Simulation summary

Calculations on LaPdAl2 intermetallic (space group Cmcm, No. 63) with r2SCAN yield a DOS within ~0.4 eV of EF of 0.715 states/eV per atom.
Calculations on ordered CaPdAlSi0.5Ge0.5 (space group Pm, No. 6) (1 + 1 superlattice) with vdW-DF3-opt1 yield a DOS within ~0.4 eV of EF of 0.452 states/eV per atom.
With r2SCAN, we obtain for Co6NiPt intermetallic (space group P4/mmm, No. 123) (1 + 1 superlattice) a DOS within ~0.4 eV of EF of 0.865 states/eV per atom, a spin polarization near EF of -66.97 % and a maximum spin magnetic moment on a single atom of 2.066 μB.
Calculations on W2RhCo intermetallic (space group P4/mmm, No. 123) with r2SCAN+rVV10 yield a DOS within ~0.4 eV of EF of 0.623 states/eV per atom.
With r2SCAN, we obtain for CoPdMn2 intermetallic (space group R-3m, No. 166) a DOS within ~0.4 eV of EF of 0.523 states/eV per atom, a spin polarization near EF of -40.81 % and a maximum spin magnetic moment on a single atom of 3.837 μB.
With r2SCAN, we obtain for monoclinic NiTi (remark: doubtful) a DOS within ~0.4 eV of EF of 0.707 states/eV per atom.
With r2SCAN, we obtain for TaMo3 intermetallic (space group Immm, No. 71) a DOS within ~0.4 eV of EF of 0.477 states/eV per atom.
Calculations on Zr4Ni intermetallic (space group I4/m, No. 87) with PBEsol yield a DOS within ~0.4 eV of EF of 1.251 states/eV per atom.
With r2SCAN, we obtain for ordered Hf0.5Zr0.5NiAuAl (space group P3m1, No. 156) (3 + 3 superlattice) a DOS within ~0.4 eV of EF of 0.432 states/eV per atom.
Calculations on titanium gallium oxide (Ti2GaO) (space group P63/mmc, No. 194) with PBEsol yield a DOS within ~0.4 eV of EF of 0.601 states/eV per atom.
Calculations on barium zirconium niobium oxide (Ba2ZrNbO6) (space group Pmma, No. 51) (2 + 2 superlattice) with LDA yield a DOS within ~0.4 eV of EF of 0.161 states/eV per atom.
With PBEsol, we obtain for CuPtAl3 intermetallic (space group P2/m, No. 10) (1 + 1 superlattice) a DOS within ~0.4 eV of EF of 0.205 states/eV per atom, an arithmetic mean of the Voigt and Reuss shear moduli of 76.19 GPa, a Young's modulus (Voigt–Reuss–Hill average) of 193.3 GPa, a Poisson's ratio νH in the Hill approximation of 0.269, a polycrystalline P-wave velocity of 5.716 km/s and a S-wave velocity of the polycrystalline material of 3.214 km/s.